Computed values

When the aqueous conversion of [AlF3(H2O)3] (octahedral, singlet) to [AlF3(H2O)] (tetrahedral, singlet) (balanced by liquid water) is calculated with PBE0-D3(BJ)/SMD//B3LYP-D4 with no outer waters (remark: not checked against measurements), the Gibbs energy change under standard-state conditions at 25 °C is 6.0 kJ/mol. When the aqueous conversion of [Sn(C2H3N3)(H2O)3]²⁺ (distorted seesaw, singlet, ligand bound by 1 ring N, protonated at ring N) to [Sn(C2H3N3)(H2O)2]²⁺ (trigonal pyramidal, singlet, ligand bound by 1 ring N, protonated at ring N) (balanced by liquid water; ligand, in any protonation state: 1,2,4-triazole) is calculated with PBE0-D3(BJ)/SMD//B3LYP-D4 with no outer waters (remark: not checked against measurements), the Gibbs energy change under standard-state conditions at 25 °C is 10.7 kJ/mol. We ran ωB97M-V/SMD//B3LYP-D4 with 12 explicit outer waters and a learned potential's vibrations on the aqueous conversion of [Ba(H2O)9]²⁺ (capped square antiprismatic, singlet) to [Ba(H2O)8]²⁺ (dodecahedral, singlet) (balanced by liquid water) (remark: not checked against measurements; unsure by about 10 kJ/mol) and found that its Gibbs energy change under standard-state conditions at 25 °C is 4.0 kJ/mol. We ran ωB97M-V/SMD//B3LYP-D4 with no outer waters on the aqueous conversion of [Ce(C2H5NO2)(OH)(H2O)5]³⁺ (distorted dodecahedral, singlet, ligand bound by 2 carboxyl O, protonated at amine N) to [Ce(C2H5NO2)(OH)(H2O)6]³⁺ (tricapped trigonal prismatic, singlet, ligand bound by 2 carboxyl O, protonated at amine N) (balanced by liquid water; ligand, in any protonation state: glycinate) (remark: not checked against measurements) and found that its Gibbs energy change under standard-state conditions at 25 °C is 2.0 kJ/mol. When the aqueous conversion of [Co(C2H4NO2)(OH)(H2O)3] (octahedral, quartet, ligand bound by 1 amine N and 1 carboxyl O) to [Co(C2H4NO2)(OH)(H2O)] (tetrahedral, quartet, ligand bound by 1 amine N and 1 carboxyl O) (balanced by liquid water; ligand, in any protonation state: glycinate) is calculated with ωB97M-V/SMD//B3LYP-D4 with no outer waters (remark: not checked against measurements), the Gibbs energy change under standard-state conditions at 25 °C is 2.6 kJ/mol. When the aqueous conversion of [Cu(C2H4N4)(OH)] (linear, singlet, ligand bound by 1 ring N, protonated at ring N) to [Cu(C2H3N4)(H2O)] (linear, singlet, ligand bound by 1 ring N) (balanced by liquid water; ligand, in any protonation state: 3-amino-1,2,4-triazole) is calculated with ωB97M-V/SMD//B3LYP-D4 with no outer waters (remark: not checked against measurements), the Gibbs energy change under standard-state conditions at 25 °C is 10.4 kJ/mol. We ran ωB97M-V/SMD//B3LYP-D4 with 12 explicit outer waters and a learned potential's vibrations on the aqueous conversion of [Bi(C2H3N3)(OH)(H2O)6]²⁺ (dodecahedral, singlet, ligand bound by 1 ring N, protonated at ring N) to [Bi(C2H3N3)(OH)(H2O)5]²⁺ (capped trigonal prismatic, singlet, ligand bound by 1 ring N, protonated at ring N) (balanced by liquid water; ligand, in any protonation state: 1,2,4-triazole) (remark: not checked against measurements; unsure by about 10 kJ/mol) and found that its Gibbs energy change under standard-state conditions at 25 °C is 21.0 kJ/mol. We ran LC-ωPBE-D3(BJ)/SMD//B3LYP-D4 with no outer waters on the aqueous conversion of [Sb(NO3)(OH)2(H2O)2] (distorted square pyramidal, singlet, ligand bound by 1 O) to [Sb(NO3)(OH)2(H2O)] (seesaw, singlet, ligand bound by 1 O) (balanced by liquid water; ligand, in any protonation state: nitrate) (remark: not checked against measurements) and found that its Gibbs energy change under standard-state conditions at 25 °C is -23.9 kJ/mol. We ran r2SCAN-D4/SMD//B3LYP-D4 with no outer waters on the aqueous conversion of [ZrF3(H2O)5]⁺ (distorted square antiprismatic, singlet) to [ZrF3(H2O)3]⁺ (octahedral, singlet) (balanced by liquid water) (remark: not checked against measurements) and found that its Gibbs energy change under standard-state conditions at 25 °C is -6.5 kJ/mol. We ran ωB97M-V/SMD//B3LYP-D4 with no outer waters on the aqueous conversion of [Ce(C2HO4)(H2O)7]²⁺ (capped square antiprismatic, doublet, ligand bound by 2 carboxyl O, protonated at carboxyl O) to [Ce(C2HO4)(H2O)6]²⁺ (dodecahedral, doublet, ligand bound by 2 carboxyl O, protonated at carboxyl O) (balanced by liquid water; ligand, in any protonation state: oxalate) (remark: not checked against measurements) and found that its Gibbs energy change under standard-state conditions at 25 °C is -4.6 kJ/mol. When the aqueous conversion of [MoO2(C3H4O3)(OH)(H2O)]⁻ (distorted octahedral, singlet, ligand bound by 1 alcohol O and 1 carboxyl O) to [MoO2(C3H5O3)(OH)2]⁻ (octahedral, singlet, ligand bound by 1 alcohol OH and 1 carboxyl O, protonated at coordinated alcohol O) (balanced by liquid water; ligand, in any protonation state: L-lactate) is calculated with r2SCAN-D4/SMD//B3LYP-D4 with no outer waters (remark: not checked against measurements), the Gibbs energy change under standard-state conditions at 25 °C is 32.1 kJ/mol. When the aqueous conversion of [Ce(C2H3O2)2(H2O)6]⁺ (capped square antiprismatic, doublet, ligand bound by 3 carboxyl O) to [Ce(C2H3O2)2(H2O)5]⁺ (capped square antiprismatic, doublet, ligand bound by 4 carboxyl O) (balanced by liquid water; ligand, in any protonation state: acetate) is calculated with ωB97M-V/SMD//B3LYP-D4 with 12 explicit outer waters and a learned potential's vibrations (remark: not checked against measurements; unsure by about 10 kJ/mol), the Gibbs energy change under standard-state conditions at 25 °C is 6.0 kJ/mol.